DFT results

a free-standing (112) film of 6 cation layers cut from tetragonal (P42/nmc) ZrO2, indexed on a 3.6 × 3.6 × 5.2 Å cell, bare, held to its symmetry
functional: r²SCAN+rVV10
remark: not checked against measurements; keeps its phase only while its symmetry is held
average metal–oxygen bond distance for surface O bonded to 3 cations: 2.18 Å
average net atomic charge (Bader) of surface oxygen with 3 cation neighbors: -1.31 e

free-standing (011) slab of polar orthorhombic (Pca21) Hf0.5Zr0.5O2 with 8 cation layers, polar along c, Hf and Zr ordered in alternate layers, positive face with 1 adsorbed H2O minus 1 H⁺, negative face with 1 adsorbed H2O plus 1 H⁺, all per 37 Å²
functional: r²SCAN+rVV10
remark: not checked against measurements
mean cation–O bond length for 3-coordinate O on the negatively polarized surface: 2.10 Å
mean QTAIM charge of O coordinated by 3 cations at the negative-polarization surface: -1.31 e
average M–OH bond length for OH attached to 1 metal center at the P− surface: 2.04 Å
average QTAIM charge of OH with 1 cation neighbor at the surface with negative polarization charge: -0.66 e
mean bond distance to the cations for 2-coordinate OH on the negatively polarised face: 2.22 Å
⟨q_Bader⟩ for OH coordinated by 2 cations on the negative polar face: -0.70 e

substrate-free alpha-Al2O3 film (R-3c corundum) with (0001) orientation and 8 layers of cations, orientation referred to a 4.8 Å × 4.8 Å × 13.0 Å cell, in-plane strain εxx = εyy = +2%, uncovered faces
functional: r²SCAN+rVV10
remark: not checked against measurements
average metal–oxygen bond distance for surface O bonded to 3 cations: 1.80 Å
average net atomic charge (Bader) of surface oxygen with 3 cation neighbors: -1.65 e

free-standing (101) slab of polar orthorhombic (Pca21) HfO2 with 8 cation layers, polar c axis, 1 O adsorbed as peroxide per 36 Å² cell on each surface
functional: r²SCAN+rVV10
remark: not checked against measurements; it may have no barrier to the lower form; only metastable
mean cation–O bond length for 3-coordinate O on the negatively polarized surface: 2.10 Å
mean QTAIM charge of O coordinated by 3 cations at the negative-polarization surface: -1.30 e
mean bond length of peroxide O bound to 1 cation (at the polarization's negative face): 1.99 Å
mean Bader charge of peroxide O bound to 1 cation (at the polarization's negative face): -0.62 e

free-standing (10-11) film of 2 cation layers cut from hexagonal (P-3m1) La2O3, indexed with a = 3.9 Å, b = 3.9 Å, c = 6.1 Å, no adsorbates
functional: r²SCAN+rVV10
remark: not checked against measurements; the film left that phase as it relaxed, and what it became depends on the search
average metal–oxygen bond distance for surface O bonded to 3 cations: 2.35 Å
average net atomic charge (Bader) of surface oxygen with 3 cation neighbors: -1.37 e
average metal–oxygen bond distance for surface O bonded to 4 cations: 2.35 Å
average net atomic charge (Bader) of surface oxygen with 4 cation neighbors: -1.34 e
average metal–oxygen bond distance for surface O bonded to 5 cations: 2.69 Å
average net atomic charge (Bader) of surface oxygen with 5 cation neighbors: -1.43 e

unsupported (101) slab of rutile TiO2 (space group P42/mnm) containing 6 cation layers, 2×1 lateral supercell (A = 50 Å²), top and bottom surfaces each carrying 5 HF
functional: r²SCAN+rVV10
remark: not checked against measurements
average metal–oxygen bond distance for surface O bonded to 3 cations: 1.95 Å
average net atomic charge (Bader) of surface oxygen with 3 cation neighbors: -1.17 e
average M–OH bond length for surface OH coordinated to 2 cations: 1.99 Å
average q_Bader of surface OH bound to 2 cations: -0.58 e
average net Bader charge of surface H2O not coordinated to any cation: 0.06 e
mean cation–H2O bond distance for 1-fold coordinated H2O at the surface: 2.05 Å

6-cation-layer free-standing (10-10) slab of hexagonal wurtzite ZnO (P63mc), 2×1 lateral supercell (A = 34 Å²), top and bottom surfaces each carrying 5 H2O
functional: r²SCAN+rVV10
remark: not checked against measurements
average metal–oxygen bond distance for surface O bonded to 3 cations: 1.92 Å
average net atomic charge (Bader) of surface oxygen with 3 cation neighbors: -1.27 e
average metal–oxygen bond distance for surface O bonded to 4 cations: 1.96 Å
average net atomic charge (Bader) of surface oxygen with 4 cation neighbors: -1.27 e
mean cation–OH bond distance for 1-fold coordinated OH at the surface: 1.93 Å
average Bader charge of surface OH bonded to 1 cation: -0.67 e

a free-standing (110) film of 3 cation layers cut from cubic (fluorite, Fm-3m) CeO2, bare
functional: r²SCAN+rVV10
remark: not checked against measurements
average metal–oxygen bond distance for surface O bonded to 3 cations: 2.33 Å
average net atomic charge (Bader) of surface oxygen with 3 cation neighbors: -1.16 e